Simulation summary

Calculations on orthorhombic strontium thioaluminate (Cccm) with r2SCAN meta-GGA yield an Al–S nearest-neighbor distance of 2.24 angstrom and a Sr–S nearest-neighbor distance of 3.13 angstrom. Calculations on orthorhombic Ni2GaO2(BO3) (Pbam) with r²SCAN+U yield a B–O nearest-neighbor distance of 1.37 angstrom, a Ga–O nearest-neighbor distance of 1.93 angstrom and a Ni–O nearest-neighbor distance of 1.97 angstrom.